Simulation summary

Formula  Space group  Case  Theory  Difference in total cell magnetic moment (with minus without one interstitial Ag atom) [Bohr magnetons]
VLi3Se4  I-42m  point defect Ag_{i}  r2SCAN+rVV10  1